DFT results

Within r2SCAN+rVV10, ScTiSb (P-62m) is found to have a density of 5.66 g/cm³, an energy above competing phases of 64 meV/atom, a cohesive energy of 4.74 eV/atom and a states at Fermi level of 0.13 per eV per atom.
BaZn(PO4)F (P1, #1) was studied in r2SCAN, where its calculated band gap equals 5.1 eV.
a (0001)-oriented Hf9Si8N16 surface (P-62m, #189) was studied in r2SCAN, where its adsorption energy of whole H2O in r2SCAN equals -0.15 eV.
ordered Ba2Ge0.5Si0.5As4 (I-4, #82) was studied in r2SCAN+rVV10, where its volume equals 29 Å³ per atom.
MgIn2N2 (R-3m, #166) was studied in r2SCAN, where its formation energy equals -0.3 eV per atom.
Within r2SCAN, La2AsO2 (P-3m1, #164) is found to have a formation energy of -2.9 eV per atom.
Within r2SCAN+rVV10, In5Bi2 (C2/m, #12) is found to have a formation energy of 0.0 eV per atom.
Within r2SCAN, Ti3Ir2O10 (Cmmm, #65) is found to have a formation energy of -2.3 eV per atom.
Within r2SCAN, titanium dioxide(B) is found to have a density of 3.72 g/cm³, an energy above competing phases of -149 meV/atom and a cohesive energy of 6.78 eV/atom. When TiO2 (C2/m) is measured, the density is 3.73 g/cm³ (TiO2(B), monoclinic). When TiO2 (rutile, P42/mnm) is measured, the cohesive energy is 6.6 eV per atom.
Within r2SCAN, a (10-10)-oriented Hf2Al surface (P63/mmc, #194) is found to have a surface energy of 2.1 J/m².
Zr2CS2 (P-3m1, #164) was studied in r2SCAN, where its volume equals 19 Å³ per atom.
Within r2SCAN, LiPr2SbO6 (P21/c, #14) is found to have a volume of 13 Å³ per atom.